First-principles data

the reaction Rh(EtCp)* + H* → Rh* + EtCpH* on Rh(211), EtCpH: 1-ethylcyclopentadiene by harmonic transition-state theory on RPBE//rev-vdW-DF2 (remark: an adsorbate's ring lies on the surface, and has nearly left its metal; the saddle is only one stage's, and another may be higher; DFT didn't follow the whole path; the saddle is mainly another motion than the bond's breaking) -> log10 of the forward rate constant in s⁻¹ (200 °C, per site at unit coverages) -0.7, log10 of the forward rate constant in s⁻¹ (300 °C, per site at unit coverages) 1.5, log10 of the forward rate constant in s⁻¹ (400 °C, per site at unit coverages) 3.1
surface reaction NH_ad → H_ad + N_ad on Mo(321) in the presence of 14.4 coadsorbed NH per nm², 1.11 nm² cell by harmonic transition-state theory on rev-vdW-DF2 (remark: this method missed its lab check on clean surfaces' barriers; the layer rearranges into a higher form than its reference, and a lower one may exist; the search may have missed a lower arrangement of the layer) -> log10 of the forward rate constant in s⁻¹ (200 °C) 4.7, log10 of the forward rate constant in s⁻¹ (300 °C) 6.1, log10 of the forward rate constant in s⁻¹ (400 °C) 7.1, log10 of the backward rate constant in s⁻¹ (300 °C, per site at unit coverages) 1.2
reaction Ir(C2H4)2(Cp)* + H* → Ir(C2H4)2* + CpH* on Ir(100) by harmonic transition-state theory on RPBE//rev-vdW-DF2 (remark: only an estimate, as no saddle converged) -> log10 of the forward rate constant in s⁻¹ (200 °C, per site at unit coverages) 7.7, log10 of the forward rate constant in s⁻¹ (300 °C, per site at unit coverages) 8.5, log10 of the forward rate constant in s⁻¹ (400 °C, per site at unit coverages) 9.0
RuOF4* → RuOF3* + F* on Ru(0001) precovered with 4.9 C2H5/nm², 1.02 nm² cell by harmonic transition-state theory on r2SCAN+rVV10//rev-vdW-DF2 (remark: the same calculation in rev-vdW-DF2 missed its lab check on clean surfaces' barriers; the layer has a lower arrangement that the search missed; the layer rearranges into a higher form than its reference, and a lower one may exist; the search may have missed a lower arrangement of the layer; the barrier may be far too high, as the top wasn't joined to the reactant; no saddle, as the path falls straight to the products; may be too fast, as any rise to the separated fragments isn't counted) -> log10 of the forward rate constant in s⁻¹ (200 °C) 6.8, log10 of the forward rate constant in s⁻¹ (300 °C) 7.9, log10 of the forward rate constant in s⁻¹ (400 °C) 8.6
surface step SiHOC(CH3)(CHC(CH3)(O))* → SiOC(CH3)(CHC(CH3)(O))* + H* on the Co/Si-terminated CoSi2(110) surface by harmonic transition-state theory on RPBE//rev-vdW-DF2 -> log10 of the forward rate constant in s⁻¹ (200 °C) 8.4, log10 of the forward rate constant in s⁻¹ (300 °C) 9.3, log10 of the forward rate constant in s⁻¹ (400 °C) 9.9, log10 of the backward rate constant in s⁻¹ (300 °C, per site at unit coverages) 7.2
the reaction CH3* → CH2* + H* on Al/Ru-terminated RuAl(110) by harmonic transition-state theory on RPBE//rev-vdW-DF2 -> log10 of the forward rate constant in s⁻¹ (200 °C) 10.6, log10 of the forward rate constant in s⁻¹ (300 °C) 11.1, log10 of the forward rate constant in s⁻¹ (400 °C) 11.4, log10 of the backward rate constant in s⁻¹ (300 °C, per site at unit coverages) 8.1
the reaction Cu(P(CH3)3)(acac)* → Cu(CH3C(O)CHC(CH2)O)(P(CH3)3)* + H* on Al-terminated θ-CuAl2(001) precovered with 15.9 Al per nm², 1.83 nm² cell, acac: acetylacetonate by harmonic transition-state theory on r2SCAN+rVV10//rev-vdW-DF2 (remark: the same calculation in rev-vdW-DF2 missed its lab check on clean surfaces' barriers; an adsorbed state may be short-lived; the surface itself rearranges; may be too fast, as any rise to the separated fragments isn't counted) -> log10 of the forward rate constant in s⁻¹ (200 °C) 1.3, log10 of the forward rate constant in s⁻¹ (300 °C) 3.4, log10 of the forward rate constant in s⁻¹ (400 °C) 4.9
reaction dmap* → CH3N(CH3)CH2C(CH3)O* + H* on Al-terminated NiAl(100), dmap: 1-dimethylamino-2-propoxide by harmonic transition-state theory on r2SCAN+rVV10//rev-vdW-DF2 (remark: the same calculation in rev-vdW-DF2 missed its lab check on barriers; the barrier may be too low, as DFT didn't follow the whole path) -> log10 of the forward rate constant in s⁻¹ (200 °C) 4.4, log10 of the forward rate constant in s⁻¹ (300 °C) 6.0, log10 of the forward rate constant in s⁻¹ (400 °C) 7.1, log10 of the backward rate constant in s⁻¹ (300 °C, per site at unit coverages) 2.0
the reaction AlHI* → AlI* + H* on Al-terminated Ni2Al3(10-11) by harmonic transition-state theory on RPBE//rev-vdW-DF2 -> log10 of the forward rate constant in s⁻¹ (200 °C) 9.5, log10 of the forward rate constant in s⁻¹ (300 °C) 10.1, log10 of the forward rate constant in s⁻¹ (400 °C) 10.6, log10 of the backward rate constant in s⁻¹ (300 °C, per site at unit coverages) 7.4
bond cleavage in CO2* forming CO* + O* on Si-terminated tetragonal WSi2(112) after preadsorption of 12.9 O atoms nm⁻², 1.24 nm² cell by harmonic transition-state theory on r2SCAN+rVV10//rev-vdW-DF2 (remark: the same calculation in rev-vdW-DF2 missed its lab check on clean surfaces' barriers; the surface itself rearranges; the layer rearranges into a higher form than its reference, and a lower one may exist; may include a further rebuilding of the surface) -> log10 of the forward rate constant in s⁻¹ (200 °C) 0.2, log10 of the forward rate constant in s⁻¹ (300 °C) 2.6, log10 of the forward rate constant in s⁻¹ (400 °C) 4.2, log10 of the backward rate constant in s⁻¹ (300 °C, per site at unit coverages) -3.5, log10 of the reaction probability per collision from the gas (300 °C, if the layer doesn't block it) -4.4
bond-breaking step Al(CH3)Cl* → AlCl* + CH3* on η2-CuAl(001) (b < c < a) terminated in Al/Cu by harmonic transition-state theory on rev-vdW-DF2 (remark: this method missed its lab check on barriers) -> log10 of the forward rate constant in s⁻¹ (200 °C) 5.4, log10 of the forward rate constant in s⁻¹ (300 °C) 6.6, log10 of the forward rate constant in s⁻¹ (400 °C) 7.5, log10 of the backward rate constant in s⁻¹ (300 °C, per site at unit coverages) 7.3
surface reaction NbI5(a) → NbI4(a) + I(a) on the Si termination of NbSi2(10-12) in the presence of 13.7 preadsorbed Si atoms per nm², 1.53 nm² cell by harmonic transition-state theory on r2SCAN+rVV10//rev-vdW-DF2 (remark: the same calculation in rev-vdW-DF2 missed its lab check on clean surfaces' barriers; the surface itself rearranges; the layer has a lower arrangement that the search missed; the barrier may be too high, as the path starts above the reactants' lowest state; no saddle was found on the path; may be too fast, as any rise to the separated fragments isn't counted) -> log10 of the forward rate constant in s⁻¹ (200 °C) 7.5, log10 of the forward rate constant in s⁻¹ (300 °C) 8.7, log10 of the forward rate constant in s⁻¹ (400 °C) 9.5
reaction SiH2Cl2* → SiHCl2* + H* on Si-terminated PtSi(011) (axes b < a < c) precovered with 3.8 CH2CHCH2 per nm², 1.58 nm² cell by harmonic transition-state theory on r2SCAN+rVV10//rev-vdW-DF2 (remark: the same calculation in rev-vdW-DF2 missed its lab check on clean surfaces' barriers) -> log10 of the forward rate constant in s⁻¹ (200 °C) 2.6, log10 of the forward rate constant in s⁻¹ (300 °C) 4.1, log10 of the forward rate constant in s⁻¹ (400 °C) 5.1, log10 of the backward rate constant in s⁻¹ (300 °C, per site at unit coverages) -0.4, log10 of the reaction probability per collision from the gas (300 °C, if the layer doesn't block it) -8.1
dissociation of adsorbed SiH3Cl into SiH2Cl* and H* on Si-terminated MoSi2(112) (tetragonal phase) bearing 4.0 PF3 per nm², 1.24 nm² cell by harmonic transition-state theory on rev-vdW-DF2 (remark: this method missed its lab check on clean surfaces' barriers; an adsorbed state may be short-lived; the layer has a lower arrangement that the search missed; the search may have missed a lower arrangement of the layer) -> log10 of the forward rate constant in s⁻¹ (200 °C) 6.6, log10 of the forward rate constant in s⁻¹ (300 °C) 7.4, log10 of the forward rate constant in s⁻¹ (400 °C) 8.0
reaction Ti(CH3)2Cp2* → Ti(CH3)Cp2* + CH3* on Si-terminated C54-TiSi2(111) precovered with 7.7 CH3 per nm², 1.82 nm² cell by harmonic transition-state theory on rev-vdW-DF2 (remark: this method missed its lab check on clean surfaces' barriers; the surface itself rearranges; may be too fast, as any rise to the separated fragments isn't counted) -> log10 of the forward rate constant in s⁻¹ (200 °C) 0.5, log10 of the forward rate constant in s⁻¹ (300 °C) 2.5, log10 of the forward rate constant in s⁻¹ (400 °C) 3.9, log10 of the reaction probability per collision from the gas (300 °C, if the layer doesn't block it) -10.3
elementary step *CHCHCHCHCCHCH → *CHCHCCHCHCHC + *H on the Ni/Si-terminated (010) facet of NiSi in the cell setting with b < a < c by harmonic transition-state theory on r2SCAN+rVV10//rev-vdW-DF2 (remark: the same calculation in rev-vdW-DF2 missed its lab check on barriers) -> log10 of the forward rate constant in s⁻¹ (200 °C) 1.7, log10 of the forward rate constant in s⁻¹ (300 °C) 3.7, log10 of the forward rate constant in s⁻¹ (400 °C) 5.1